Calculated properties

| crystal | method | E − E_start [eV] |
|---|---|---|
| Si: silicon with 1 Al, 1 Si and 1 H added, in charge state +2, structure 9f186e | PBEsol | 0.75 |